Simulation summary

With hybrid DFT (HSE06), we obtain for CaLaO2(O2) (Cm) a theoretical smallest direct gap of 1.81 eV.
With r2SCAN+rVV10, we obtain for CaB4O6F2 (P-1) a net magnetization of 0.0 μB/atom.
Calculations on NaSrAs (P-62m, no. 189) with r2SCAN+rVV10 yield an E$_f$ of -1.1 eV/atom.
With DFT (r2SCAN), we obtain for Ti$_3$GeO$_8$ (C222, no. 21) an atomic volume of 11 Å³ per atom.